DFT results

compound & symmetry & case & method & paramagnetic-state electrical resistivity at 600 K from dynamical mean-field theory [μΩ cm] & paramagnetic DMFT Seebeck coefficient at 600 K [μV/K] \\
\hline
Pd$_{5}$Fe$_{4}$ & I4/mmm, #139 & j: 0.6, double counting: fixed, bands: r2scan, kelvin: 600 & r²SCAN+DMFT at 600 K with J = 0.6 eV and a fixed double counting, paramagnetic, with an assumed rate for phonons & 91 & -5 \\
Sn$_{4}$Mn$_{6}$ScGe$_{2}$ & P6/mmm, #191 & - & r²SCAN+DMFT at 600 K with a fixed double counting, paramagnetic, with an assumed rate for phonons & 232 & -5 \\